Calculated properties

- CsKPa2Se6 (P-6m2): r2SCAN+rVV10 formation energy -1.53 eV/atom
- monoclinic Y2Rh2B (yttrium rhodium boride) (C2/c, monoclinic), spin polarization neglected: r²SCAN formation energy -0.64 eV/atom
- LuGeSbO6 (P312): HSE formation energy -2.20 eV/atom
- triclinic CoCr5S8 (cobalt chromium sulfide) (P-1, triclinic): r²SCAN formation energy -0.96 eV/atom
- rhombohedral intermetallic PdPtAg2 (R-3m, rhombohedral): r²SCAN formation energy -0.08 eV/atom
- orthorhombic LiCrMoO4 (lithium chromium molybdenum oxide) (C2221, orthorhombic): r2SCAN+U formation energy -2.20 eV/atom
- orthorhombic intermetallic Zr2Cr3Ni (Cmcm, orthorhombic): r2SCAN+rVV10 formation energy -0.02 eV/atom
- Na2LiVO4 (Fdd2): r²SCAN formation energy -2.26 eV/atom